We ran r2SCAN+rVV10 on cubic GaAs(110) with a cubic NbIr$_{3}$(110) overlayer (remark: this method failed a lab check: work of separation) and found that its ideal work of separation is 3.29 J/m2. We ran r2SCAN+rVV10 on monoclinic ScAl$_{3}$N$_{4}$(010) [wurtzite (11-20)] with a cubic RuAl(111) overlayer (remark: this method failed a lab check: work of separation) and found that its ideal work of separation is 2.68 J/m2. When Sc(0001)/TiB(210) is calculated with r2SCAN+rVV10, the ideal work of separation is 3.37 J/m2, the work of adhesion W$_{ad}$ (at most 2γ_metal) is 3.00 J/m2, the contact angle (CA) is 0 ° and the interfacial distance is 1.91 angstrom. When P3121 Te(10-10) on R-3m TlSbTe2(10-14) is calculated with r2SCAN+rVV10, the ideal work of separation is 0.37 J/m2, the closest atomic contact across the interface is 3.36 angstrom and the potential step due to the interface dipole is 0.14 eV.